Computed values

orthorhombic LaMg₂N₄V (Pmn2₁, no. 31); r2SCAN; hole Frohlich coupling 2.30; hole polaron binding 161 meV; hole polaron mass 3.4 m_e; mean longitudinal polar phonon 68 meV
monoclinic SSe (C2, no. 5); r²SCAN+rVV10 and r²SCAN; hole Frohlich coupling 0.110; hole polaron binding 2.3 meV; hole polaron mass 0.94 m_e; mean longitudinal polar phonon 21 meV
Ti(SO4)2 (R3); r2SCAN; hole Frohlich coupling 11.1; mean longitudinal polar phonon 84 meV
triclinic Hf₃O₈Ti (P1̄, no. 2); r2SCAN; hole Frohlich coupling 3.93; hole polaron binding 322 meV; hole polaron mass 8.5 m_e; mean longitudinal polar phonon 77 meV
orthorhombic CoCuS₄Sn (Imma, no. 74); r2SCAN; hole Frohlich coupling 0.499; hole polaron binding 13 meV; hole polaron mass 1.9 m_e; mean longitudinal polar phonon 25 meV
monoclinic CaO₆V₂ (C2/m, no. 12); r2SCAN; hole Frohlich coupling 5.40; hole polaron binding 406 meV; mean longitudinal polar phonon 70 meV
monoclinic NTe₃Y₃ (P2₁/c, no. 14); r²SCAN+rVV10 and r²SCAN; hole Frohlich coupling 1.06; hole polaron binding 30 meV; hole polaron mass 0.51 m_e; mean longitudinal polar phonon 28 meV
BaAg2GeSe3S (P1); r²SCAN+rVV10 and r²SCAN; hole Frohlich coupling 1.16; hole polaron binding 21 meV; hole polaron mass 0.48 m_e; mean longitudinal polar phonon 18 meV
BaSrMgAs2 (Cmc21); r²SCAN+rVV10 and r²SCAN; hole Frohlich coupling 1.18; hole polaron binding 29 meV; hole polaron mass 0.71 m_e; mean longitudinal polar phonon 24 meV
orthorhombic LiO₅TeV (P2₁2₁2₁, no. 19); r2SCAN; hole Frohlich coupling 4.99; hole polaron binding 303 meV; hole polaron mass 14 m_e; mean longitudinal polar phonon 56 meV
rhombohedral BInS₂ (R3̄m, no. 166); r2SCAN; hole Frohlich coupling 2.68; hole polaron binding 46 meV; hole polaron mass 1.6 m_e; mean longitudinal polar phonon 17 meV
Cu2MgSnTe4 (I-42m); r²SCAN+rVV10 and r²SCAN; hole Frohlich coupling 0.192; hole polaron binding 4.7 meV; hole polaron mass 0.63 m_e; mean longitudinal polar phonon 24 meV